Computed values

a-Ta$_2$O$_5$ slab with 4.7 surface OH per nm², reaction [C2H5O]* + MoO2Cl2 → Cl* + [C2H5O]MoO2Cl at a full inhibitor layer of ethanol (bound by EtOH + OH* → C2H5O* + H2O; 4.7 per nm²), simulation cell cross-section 1.27 nm² | HSE06-D3(BJ)//r2SCAN+rVV10 (remark: not checked against measurements; from a constrained structure, not a true saddle; one patch of a glass that a learned potential made; the products lie above the transition state; the slab has a lower form) | TS energy relative to separated reactants: -0.61 eV
clean platinum (111) surface, reaction [C4H9S]* + Ru(tmm)(CO)3 → [C4H9S]Ru(tmm)(CO)2* + CO (Ru(tmm)(CO)3 = tricarbonyl(trimethylenemethane)ruthenium) at a full inhibitor layer of butanethiol (bound by BuSH → C4H9S* + ½ H2; 5.4 per nm²), simulation cell cross-section 1.67 nm² | r2SCAN+rVV10 (remark: not checked against measurements; from a constrained structure, not a true saddle) | TS energy relative to separated reactants: 4.55 eV | transition-state energy relative to the adsorbed state: 4.98 eV
clean ruthenium (0001) surface, reaction CoCp(CO)2 → CoCp(CO)2* (between the inhibitors; CoCp(CO)2 = dicarbonyl(cyclopentadienyl)cobalt) at a full inhibitor layer of (dimethylamino)trimethylsilane (bound by SiMe3(NMe2) → SiC5H14N* + ½ H2; 1.9 per nm²), simulation cell cross-section 1.57 nm² | rev-vdW-DF2//r2SCAN+rVV10 (remark: not checked against measurements; the inhibitors move aside, over an unknown barrier; the top may be a constrained point on the way into the layer) | TS energy relative to separated reactants: 0.69 eV | transition-state energy relative to the adsorbed state: 1.02 eV
amorphous SiO2 with 4.1 OH per nm², reaction [C2F3O2]* + Mo(CO)6 → [C2F3O2]Mo(CO)5* + CO at a full inhibitor layer of CF3COOH (bound by CF3COOH + OH* → C2O2F3* + H2O; 3.4 per nm²), 1.45 nm² cell | ωB97M-V//r2SCAN+rVV10 (remark: not checked against measurements; an unconfirmed saddle; one patch of a glass that a learned potential made; the slab has a lower form) | TS energy relative to separated reactants: 0.75 eV | transition-state energy relative to the adsorbed state: 1.38 eV